[DFT (r2SCAN)] CrFeTeO₆ (space group Cmmm, No. 65): largest site-resolved magnetic moment = 3.90 Bohr magnetons, μ_0M = 0.00 T, lowest energy among non-FM spin configurations, referenced to FM = -81 meV per magnetic atom
[DFT (r2SCAN)] titanium vanadium germanide Ti₃V₂Ge₃ (space group P6₃/mcm, No. 193): largest site-resolved magnetic moment = 1.10 Bohr magnetons, μ_0M = 0.00 T, magnitude of the spin polarization at the Fermi level = 0.00 %, lowest energy among non-FM spin configurations, referenced to FM = -52 meV per magnetic atom
[DFT (r2SCAN)] Mn₂PrSi₂B (space group P4/mmm, No. 123) (remark: 4f moments left out): largest site-resolved magnetic moment = 2.63 Bohr magnetons, μ_0M = 0.67 T, magnitude of the spin polarization at the Fermi level = 15 %, lowest energy among non-FM spin configurations, referenced to FM = 5 meV per magnetic atom
[DFT (r2SCAN)] iron cobalt gallium silicide Fe₄Co₈GaSi₃ (space group Pm3̄m, No. 221): largest site-resolved magnetic moment = 3.07 Bohr magnetons, μ_0M = 1.51 T, magnitude of the spin polarization at the Fermi level = 100 %, lowest energy among non-FM spin configurations, referenced to FM = 187 meV per magnetic atom
[hybrid DFT (HSE06)] nickel oxide Ni₅O₆ (space group C2/m, No. 12): largest site-resolved magnetic moment = 1.67 Bohr magnetons, μ_0M = 0.00 T, lowest energy among non-FM spin configurations, referenced to FM = -56 meV per magnetic atom
[DFT (r2SCAN)] platinum vanadium oxide PtVO₄ (space group Cmmm, No. 65): largest site-resolved magnetic moment = 0.80 Bohr magnetons, μ_0M = 0.00 T, lowest energy among non-FM spin configurations, referenced to FM = -19 meV per magnetic atom
[DFT (r2SCAN)] Ti6Co7Al16 (space group Fm-3m): largest site-resolved magnetic moment = 0.32 Bohr magnetons, μ_0M = 0.11 T, magnitude of the spin polarization at the Fermi level = 51 %
[hybrid DFT (HSE06)] lanthanum magnesium molybdenum oxide La₄MgMo₂O₁₂ (space group P1̄, No. 2): largest site-resolved magnetic moment = 0.46 Bohr magnetons, μ_0M = 0.00 T, lowest energy among non-FM spin configurations, referenced to FM = -2 meV per magnetic atom
[r2SCAN+U+rVV10] Mn₃Sb₅O₉I₃ (space group P1̄, No. 2): largest site-resolved magnetic moment = 4.15 Bohr magnetons, μ_0M = 0.00 T, lowest energy among non-FM spin configurations, referenced to FM = -6 meV per magnetic atom
[DFT (r2SCAN)] Tm-Co-Ga compound TmCoGa₃ (space group Pnma, No. 62) (remark: 4f moments left out; the magnetic order is undecided): largest site-resolved magnetic moment = 0.52 Bohr magnetons, μ_0M = 0.00 T, magnitude of the spin polarization at the Fermi level = 0.00 %, lowest energy among non-FM spin configurations, referenced to FM = -2 meV per magnetic atom
[hybrid DFT (HSE06)] Ni4TiGeO8 (space group R3m): largest site-resolved magnetic moment = 1.67 Bohr magnetons, μ_0M = 0.00 T, lowest energy among non-FM spin configurations, referenced to FM = -13 meV per magnetic atom
[r2SCAN+U+rVV10] copper manganese oxide CuMn₂O₅ (space group C2/c, No. 15): largest site-resolved magnetic moment = 2.55 Bohr magnetons, μ_0M = 0.76 T, lowest energy among non-FM spin configurations, referenced to FM = -54 meV per magnetic atom
[OFR2] TcNi7 (space group Fm-3m): largest site-resolved magnetic moment = 0.84 Bohr magnetons, μ_0M = 0.50 T, magnitude of the spin polarization at the Fermi level = 24 %, lowest energy among non-FM spin configurations, referenced to FM = 61 meV per magnetic atom
[DFT-PBEsol] manganese cobalt copper germanide MnCoCuGe₂ (space group Pmma, No. 51): largest site-resolved magnetic moment = 1.67 Bohr magnetons, μ_0M = 0.00 T, magnitude of the spin polarization at the Fermi level = 0.00 %, lowest energy among non-FM spin configurations, referenced to FM = -42 meV per magnetic atom
[DFT (r2SCAN)] AlCrCl6 (space group C2) (remark: the magnetic order is undecided): largest site-resolved magnetic moment = 2.69 Bohr magnetons, μ_0M = 0.19 T, lowest energy among non-FM spin configurations, referenced to FM = 0.0 meV per magnetic atom
[DFT (r2SCAN)] Nb-Mn compound Nb₈Mn (space group I4/mmm, No. 139): largest site-resolved magnetic moment = 3.11 Bohr magnetons, μ_0M = 0.11 T, magnitude of the spin polarization at the Fermi level = 20 %, lowest energy among non-FM spin configurations, referenced to FM = 10.7 meV per magnetic atom